Compound	System	Functional	Remark	Result
isolated Li atom on defective free-standing ML 1T-HfSe2 (one V_Se, upper Se sublayer)	adatom arriving from the upper side, at its relaxed position, 47-atom periodic layer	r2SCAN+rVV10	the spin state depends on the k-mesh	highest occupied molecular orbital (HOMO) energy with respect to the vacuum on the atom's side of the sheet -4.65 eV; E_LUMO vs. vacuum level on the side with the atom -4.56 eV
Na adatom on freestanding h-BN monolayer with a one-ring, six-atom pore, 6 rim atoms each bonded to one H	adatom at its adsorption site, supercell with 72 sheet atoms	HSE06+rVV10 on r2SCAN+rVV10 geometries	-	highest occupied molecular orbital (HOMO) energy with respect to the vacuum on the atom's side of the sheet -3.23 eV; E_LUMO vs. vacuum level on the side with the atom -1.98 eV
one Sn atom on unsupported monolayer h-BN with one missing N atom	adatom arriving from the upper side, at its relaxed position, 71-atom periodic layer	HSE06+rVV10 on r2SCAN+rVV10 geometries	-	highest occupied molecular orbital (HOMO) energy with respect to the vacuum on the atom's side of the sheet -5.21 eV; E_LUMO vs. vacuum level on the side with the atom -3.57 eV
isolated vanadium atom on a free-standing hexagonal BN monolayer with a single boron vacancy	adatom at its adsorption site, supercell with 71 sheet atoms	r2SCAN+rVV10	-	highest occupied molecular orbital (HOMO) energy with respect to the vacuum on the atom's side of the sheet -4.15 eV; E_LUMO vs. vacuum level on the side with the atom -3.25 eV
one Pb atom on free-standing monolayer 1H-WSe2 with one Se vacancy in the upper face	where it lands from above, in a periodic sheet of 80 atoms	r2SCAN+rVV10	-	highest occupied molecular orbital (HOMO) energy with respect to the vacuum on the atom's side of the sheet -4.92 eV; E_LUMO vs. vacuum level on the side with the atom -4.34 eV
one Al atom on suspended single-layer 1H-MoSe2 with two adjacent Se2 double vacancies, each an empty column	adatom at its adsorption site, supercell with 77 sheet atoms	r2SCAN+rVV10	-	highest occupied molecular orbital (HOMO) energy with respect to the vacuum on the atom's side of the sheet -5.18 eV; E_LUMO vs. vacuum level on the side with the atom -4.69 eV
one Mg atom on free-standing monolayer 1H-MoSe2 with a vacancy of one Mo and all its six Se neighbours	where it lands, in a periodic sheet of 74 atoms	HSE06+rVV10 on r2SCAN+rVV10 geometries	-	highest occupied molecular orbital (HOMO) energy with respect to the vacuum on the atom's side of the sheet -5.66 eV; E_LUMO vs. vacuum level on the side with the atom -5.28 eV
one Sr atom on a free-standing h-BN monolayer with a four-atom vacancy (one N atom plus its three nearest neighbors removed)	adatom at its adsorption site, supercell with 68 sheet atoms	HSE06+rVV10 on r2SCAN+rVV10 geometries	-	highest occupied molecular orbital (HOMO) energy with respect to the vacuum on the atom's side of the sheet -6.21 eV; E_LUMO vs. vacuum level on the side with the atom -4.85 eV
K single atom on pristine 1T-phase ZrS2 monolayer, free-standing	adatom at its adsorption site, supercell with 48 sheet atoms	HSE06+rVV10 on r2SCAN+rVV10 geometries	the spin state depends on the k-mesh	highest occupied molecular orbital (HOMO) energy with respect to the vacuum on the atom's side of the sheet -4.20 eV; E_LUMO vs. vacuum level on the side with the atom -3.96 eV
Cu adatom on free-standing 1H-MoS2 monolayer with a MoS_3 vacancy cut from the upper face, one Mo removed with three of its S neighbours	adatom arriving from the upper side, at its relaxed position, 77-atom periodic layer	HSE06+rVV10 on r2SCAN+rVV10 geometries	-	highest occupied molecular orbital (HOMO) energy with respect to the vacuum on the atom's side of the sheet -6.04 eV; E_LUMO vs. vacuum level on the side with the atom -5.29 eV
Li adatom on a free-standing 1H-WS2 monolayer with a nearest-neighbour S divacancy in the top layer	adatom arriving from the upper side, at its relaxed position, 79-atom periodic layer	HSE06+rVV10 on r2SCAN+rVV10 geometries	-	highest occupied molecular orbital (HOMO) energy with respect to the vacuum on the atom's side of the sheet -5.01 eV; E_LUMO vs. vacuum level on the side with the atom -4.11 eV
one Rh atom on unsupported monolayer h-BN with one missing N atom	adatom arriving from the upper side, at its relaxed position, 71-atom periodic layer	HSE06+rVV10 on r2SCAN+rVV10 geometries	-	highest occupied molecular orbital (HOMO) energy with respect to the vacuum on the atom's side of the sheet -5.86 eV; E_LUMO vs. vacuum level on the side with the atom -1.93 eV
single Pb atom on freestanding pristine monolayer 1H-MoS2	adatom at its adsorption site, supercell with 81 sheet atoms	HSE06+rVV10 on r2SCAN+rVV10 geometries	-	highest occupied molecular orbital (HOMO) energy with respect to the vacuum on the atom's side of the sheet -4.72 eV; E_LUMO vs. vacuum level on the side with the atom -4.02 eV
one Li atom on free-standing monolayer h-BN with a four-atom hole (one N and its three neighbours)	where it lands, in a periodic sheet of 68 atoms	HSE06+rVV10 on r2SCAN+rVV10 geometries	-	highest occupied molecular orbital (HOMO) energy with respect to the vacuum on the atom's side of the sheet -6.59 eV; E_LUMO vs. vacuum level on the side with the atom -4.76 eV
one Al atom on free-standing monolayer 1H-WSe2 with two neighbouring empty Se columns	where it lands, in a periodic sheet of 77 atoms	r2SCAN+rVV10	-	highest occupied molecular orbital (HOMO) energy with respect to the vacuum on the atom's side of the sheet -5.12 eV; E_LUMO vs. vacuum level on the side with the atom -4.60 eV
free-standing pristine monolayer 1H-WSe2, at 6% biaxial tension	-	HSE06+rVV10 on r2SCAN+rVV10 geometries	-	E_HOMO vs. vacuum -5.57 eV; bottom empty electronic level, measured from the vacuum level -4.47 eV